Simulation summary

[HSE06] Cu₂Pd in I4/mmm: density of states within about 0.2 eV of the Fermi level = 0.187 states/eV per atom, mean Fermi velocity = 11.94 10⁵ m/s
[HISS] Cd3Ga2HfO8 in P1, Ag substituting for Cd (site 3 of 3), 1 in 6 (remark: doubtful): calculated widest gap near the Fermi level = 2.171 eV
[mBEEF] Co₂Ga₂Sr in I4/mmm, (100) facet, 8.3 Å thick film (remark: doubtful): density of states within about 0.2 eV of the Fermi level = 0.523 states/eV per atom, spin polarisation near the Fermi level = -24.90 %
[HSE06] AgCu₂Li₃P₂S₈ in C2: density = 3.099 g/cm³, mean distance to the nearest neighbour = 2.189 Å, lattice constant a = 7.773 Å, lattice constant b = 10.04 Å, lattice constant c = 7.887 Å, β of the conventional cell = 90.21 °